First-principles data

r2SCAN predicts that a Pb_Sb center in hexagonal Ti₆VSb₂ (No. 189) (1/6 substitution) has a near-Fermi-level density of states (DOS, window half-width ≈ 0.4 eV) of 0.965 states/eV per atom.